First-principles data

With r2SCAN, we obtain for Y6In2C (Fm-3m) a N(E) within ~0.4 eV of E_F of 0.673 states/eV per atom.

With PBEsol, we obtain for CaCoC2O6 (R-3) (remark: doubtful) a computed largest eigenvalue gap in the neighborhood of the Fermi level of 1.002 eV.

With PET-MAD-S 1.6 (machine-learned potential), we obtain for Hf2ZrTi3N6 (Cm) an enthalpy of formation of -1.94 eV per atom.

With LDA, we obtain for Sr2Ti2As2OF2(100) surface (I4/mmm) (d_slab = 4.0 Å) a computed E_gap of 0.00 eV.

With PBEsol, we obtain for Y at the Gd position in GdLa3O (Cmmm) (1/6 substitution) a N(E) within ~0.4 eV of E_F of 1.185 states/eV per atom, a spin polarization near the Fermi level of -3.49 %, a net μ_spin per cell of 7.273 Bohr magnetons and a largest local magnetic moment (spin contribution) of 7.402 Bohr magnetons.

Calculations on MgAg4Al2(0001) surface (R-3m) (d_slab = 6.9 Å) with v2-sregTM (remark: doubtful) yield an electron work function of 3.72 eV.

Calculations on FeIr3Ag2Rh10 (Pmm2) (short dopant–dopant distance) with HSE06 yield a N(E) within ~0.4 eV of E_F of 0.763 states/eV per atom, a spin polarization near the Fermi level of -2.64 % and a largest local magnetic moment (spin contribution) of 3.650 Bohr magnetons.

With AM05, we obtain for Fe substituting for Rh in RhAl3 (P42/mnm) (1 in 8) a N(E) within ~0.4 eV of E_F of 0.272 states/eV per atom.

Calculations on TiVFeCo (F-43m) with PBEsol+SOC yield a N(E) within ~0.2 eV of E_F of 0.983 states/eV per atom, a largest local magnetic moment (spin contribution) of 1.052 Bohr magnetons and a largest orbital moment magnitude on any atom of 0.040 Bohr magnetons.

With optPBE-vdW, we obtain for Mn6Fe2Co3Ge (Amm2) (remark: doubtful: it includes the strain energy of another functional's geometry) a formation energy referenced to the Cmmm phases of Mn6Co5Ge and Mn6Fe5Ge of 9.959 meV per atom.

With r2SCAN, we obtain for a (11-20) film of Pt2Al3 (about 8 Å thick, with Ge for the outermost Al) an electron work function of 4.77 eV.

With PBEsol, we obtain for YScCr2O8 (I-4m2) a N(E) within ~0.4 eV of E_F of 0.412 states/eV per atom, a spin polarization near the Fermi level of 90.62 %, a Voigt–Reuss–Hill shear modulus of 49.37 GPa, an isotropic Young's modulus in the Voigt–Reuss–Hill (VRH) scheme of 132.9 GPa, a c11 of 225.8 GPa and a c12 of 77.18 GPa.